Within HSE06, a pair made of H at an interstitial site and a substitutional Ti impurity at the Hf site in o-HfO2 (space group Pca2_1, #29) (charge -3, spin 1, about C1 symmetry, nucleus: Hf with 7 O at 2.04 to 2.28 Å, 3.51 Å from the atom with the most spin) (remark: hardly checked against measurements for such a metal; the electron may be partly the host's own; the isotropic part lacks core polarization) is found to have an isotropic ¹⁷⁷Hf hyperfine coupling a of 2.29 MHz and an axial ¹⁷⁷Hf hyperfine coupling b (A∥ = a + 2b) of 0.13 MHz.